First-principles data

TiSi31 (I-43m, no. 217) by DFT-r2SCAN -> shear modulus 55 GPa, Young's modulus 137 GPa
HfAlLaBaO6 (F-43m, no. 216) by HSEsol -> net moment 0.0 μB/atom
Cd12Hg2Au6Pd5Rh2 (Cmmm, no. 65) by DFT-r2SCAN -> volume 18 Å³/atom
ReBr3 (P2_1/m, no. 11) by r2SCAN+rVV10 -> net moment 0.0 μB/atom